An O atom (bonded to 3 In, 1 Ga and 1 Zn; to 2 In, 1 Ga and 1 Zn without the defect; 3.81 Å from the defect) at interstitial H (charge +1; as a hydroxyl; nearest metals Zn at 2.3 Å, Ga at 2.5 Å, In at 2.6 Å, Zn at 2.8 Å and In at 2.9 Å) in amorphous InGaZnO4 of low density (5.53 g/cm³) was studied in LAK on r²SCAN geometries (remark: such values missed their lab check; a learned potential made the glass), where its ¹⁷O C_Q equals -1.83 MHz.
the reaction Rh(hfac)(CO)2(g) + 7 H2O(g) → Rh(s) + CF3CHO(g) + 5 CO2(g) + 11/2 H2(g) + 3 HF(g) (hfac: hexafluoroacetylacetonate) was studied in ωB97M-V with measured sublimation enthalpies (remark: this method missed its lab check), where its heat of reaction at 298 K (ΔH) equals 0.02 eV.
An O atom (bonded to H and C, and to Hf of the surface; donating an H bond to O) of intact adsorbed BuOH on hydroxylated monoclinic HfO2(-111) surface (2.3 terminal OH/nm², 2.3 bridging OH/nm²) (coverage 0.76 × 10¹⁴ cm⁻²) was studied in HSE06 ΔSCF on r²SCAN+rVV10 geometries (remark: its lab check passed, but had no case like this), where its BE(O 1s) relative to E_vac of the surface prior to adsorption (single-line experimental calibration) equals 537.94 eV and its binding energy offset of the oxygen 1s photoemission peak from the substrate's own peak equals 2.75 eV.
A C atom (in C3H6O; bonded to 3 H and C; C-C 1.52 Å) of reacted acetone (inserted into a surface Si-O bond) on amorphous SiO2 bearing 4.1 fluorine atoms per square nanometer (coverage 0.69 × 10¹⁴ cm⁻²) was studied in HSE06 ΔSCF on r²SCAN+rVV10 geometries (remark: not checked against measurements; one small patch, and a learned potential made the glass; the surface is metastable, as it has a lower form; other products may be lower), where its core-level C 1s binding-energy shift (relative to C bonded to 3 H and C in gaseous acetone) equals -0.27 eV.